Calculations on NbB4 [Immm] with optB88-vdW yield a formation energy per atom of -0.09 eV atom⁻¹.
Calculations on tetragonal Cd4N3 [I4/mmm] with SevenNet-l3i5 (machine-learned potential) yield a formation energy per atom of 0.74 eV atom⁻¹.
With AM05, we obtain for cubic CoAg3 [Pm-3m] a formation energy per atom of 0.39 eV atom⁻¹.
With DFT (PBEsol), we obtain for orthorhombic Sn2Si3 [Imma] a formation energy per atom of 0.14 eV atom⁻¹.
With r2SCAN meta-GGA, we obtain for tetragonal CoNi3 [I4/mmm] a formation energy per atom of 0.00 eV atom⁻¹.
With MACE-MPA-0 (machine-learned potential), we obtain for AlGa3N2As2 [R3m] a formation energy per atom of -0.24 eV atom⁻¹.
With r2SCAN meta-GGA, we obtain for ZrPdNi2Si4 [Pm] (remark: doubtful: it includes the strain energy of another functional's geometry) a formation energy per atom of -0.47 eV atom⁻¹.
With r2SCAN meta-GGA, we obtain for tetragonal NaZnBiSb [I4/mmm] a formation energy per atom of -0.19 eV atom⁻¹.